First-principles data

Compound  Symmetry  Method  Result  experiment
ZrGeTe  P4/nmm, No. 129  PBEsol  D_calc 7.66 g/cm3; density of states at the Fermi energy 0.22 per eV per atom  density = 7.66 g/cm³ (tetragonal, X-ray density)
Ca₂Pd₂Ag  Immm, No. 71  r²SCAN  E_form -0.61 eV atom⁻¹  -
Lu₂Y₂ON₃ (001) surface  P4/mmm, No. 123  PBE  specific surface energy 1.07 J/m2  -
BaZnTiSe₄  P4/nbm, No. 125  HSE06  theoretical smallest direct band-gap energy Eg,dir 2.97 eV  -